DFT results

compound, symmetry, case, method, remark, result
Cu₂Pd₆Fe, Fmmm, -, MACE-MPA-0 (machine-learned potential), -, bulk modulus 155 GPa
ordered In₀.₇₅Ga₀.₂₅P₀.₂₅Sb₀.₇₅(11-20) surface, R3m, film thickness 6.6 Å, DFT-PBEsol, -, surface energy per unit area 0.49 J/m2
rubidium trichlorostannate(100) surface, P2₁/m, film thickness 11.0 Å, DFT-HSE06, -, ionization energy 6.54 eV
ScSbS3, C2/m, -, HSE06+D3(BJ), -, theoretical bandgap 1.04 eV
orthorhombic lanthanum orthotantalate, -, -, DFT-HSE06, -, theoretical width of the largest electronic gap close to E_F 4.908 eV; theoretical energy of the lowest unoccupied state relative to the highest occupied state 4.908 eV
MgHf2Ni2, P4/mbm, "(100) surface, 10.8 Å film", DFT-HSE06, -, theoretical bandgap 0.00 eV
NiAgF2, R-3m, "(11-20) surface, 7.3 Å film", AM05, doubtful: it includes the strain energy of another functional's geometry, surface energy per unit area 0.64 J/m2
dinickel germanide, P6₃/mmc, "Mn_Ni defect (11-fold site), 1 out of 24", DFT-r2SCAN, doubtful: it includes the strain energy of another functional's geometry, ΔE_sub 0.82 eV
ordered InSbSe₀.₂₅S₀.₇₅, Cm, -, r²SCAN+D3(BJ), -, ΔE_f -0.45 eV/atom
HfNi3Ge2, P63/mmc, -, DFT-r2SCAN, -, a 4.042 Å; unit cell dimension c 11.29 Å; density 10.39 g/cm^3; ⟨d_NN⟩ 2.456 Å; shortest nearest-neighbor distance 2.368 Å
InGa2Te3, Cm, -, PBEsol+D3, -, theoretical bandgap 0.74 eV
full-Heusler FeCo₂Si, -, "Rh_Si defect, 1 out of 8", DFT-r2SCAN, -, degree of spin polarisation around E_F -7.05 %; maximum site-projected spin moment 3.090 μ_B
Mg9Si5, P63/m, "Ir substituting for Si (site 1 of 3), 1 in 10", HSEsol, -, density of states within about 0.4 eV of the Fermi energy 0.219 states/eV per atom
Ir₃Hf₂Mg(110) surface, P4/mmm, film thickness 8.9 Å, DFT-PBEsol, doubtful, density of states within about 0.2 eV of the Fermi energy 0.483 states/eV per atom
Ta7Mo, I4/mmm, -, SevenNet-0 (machine-learned potential), -, G_Hill 17.89 GPa; aggregate Young's modulus Y (VRH) 52.16 GPa; elastic stiffness coefficient c11 226.7 GPa; elastic stiffness coefficient c12 199.8 GPa; elastic stiffness coefficient c13 187.8 GPa; elastic stiffness coefficient c33 242.0 GPa
ZnNiHfMg(110) surface, F-43m, film thickness 11.1 Å, DFT-r2SCAN, -, density of states within about 0.2 eV of the Fermi energy 0.523 states/eV per atom
Ni₃TiCa₂As₄, C222, "Sn_As defect (site 2 of 3), 1 out of 12", DFT-HSE06, -, ΔE_sub 0.85 eV
zirconium pyrovanadate, Pa-3, "Ga_Zr defect, 1 out of 4", DFT-PBEsol, doubtful: the cell isn't fully relaxed, total magnetization of the cell 1 μ_B; maximum site-projected spin moment 0.087 μ_B
Zr₃Mg, Pmmn, "Mg_Zr⁰ defect (site 2 of 2), 32 atoms per supercell", SCAN, -, density of states within about 0.4 eV of the Fermi energy 1.043 states/eV per atom
TaNbInC, P-6m2, -, PET-OMat-S (machine-learned potential), -, bulk modulus 154 GPa
CdY₂Se₄, I4₁/amd, "Sb_Se defect, 1 out of 16", DFT-HSE06, doubtful, total magnetization of the cell 1 μ_B
Ga₂AlAg₃S₆, P31m, -, optB86b-vdW, -, energy relative to the composition-weighted average of AgAlS₂ and AgGaS₂ in their P3m1 forms 1.671 meV atom⁻¹
Ga₅PdLa, P4/mmm, "Sr_La defect, 1 out of 4", SOGGA, -, density of states within about 0.4 eV of the Fermi energy 0.409 states/eV per atom
NiPt₃W, -, "thin film exposing the (010) face, thickness t ≈ 14 Å (ordered-cell indices), Au substitution at the outermost Pt sites", DFT-r2SCAN, -, density of states within about 0.2 eV of the Fermi energy 0.781 states/eV per atom
GaTi₄C₂S, P-6m2, -, LAK, -, density of states within about 0.4 eV of the Fermi energy 0.314 states/eV per atom
Pb₂MgS₂Se, P-3m1, -, DFT-HSE06, -, m_e* 0.27 m_e
WBa₂O₃F₄, Cc, "Br_O defect (site 3 of 3), 1 out of 12", DFT-HSE06, -, a 12.20 Å; b-axis length 9.281 Å; unit cell dimension c 7.511 Å; average bond length at the dopant site (2 nearest neighbors) 2.576 Å; relative change in volume per atom 6.745 %
In2SnBr2I2, C2/m, -, HSEsol, -, theoretical minimum direct band gap 1.991 eV; hole conductivity effective mass (directional harmonic mean) 0.620 m_e
CuScOS(100) surface, P4/nmm, film thickness 7.2 Å, MACE-MPA-0 (machine-learned potential), "doubtful: the cells may differ in a second way, such as a distortion that only some of them made, so their differences needn't come from the stated change", surface energy per unit area 0.74 J/m2
AuLaSrGe, F-43m, "Al_Ge defect, 1 out of 8", DFT-PBEsol, -, density of states within about 0.4 eV of the Fermi energy 0.374 states/eV per atom
V₅TiS₆, P-31m, -, DFT (LDA), doubtful: it includes the strain energy of another functional's geometry, energy relative to the composition-weighted average of TiS and VS in their P63/mmc forms 6.311 meV atom⁻¹
americium trichloride(0001) surface, P6₃/m, film thickness 6.2 Å, DFT-PBEsol, doubtful: the result may have an error that comes from the set-up or the analysis, maximum site-projected spin moment 5.964 μ_B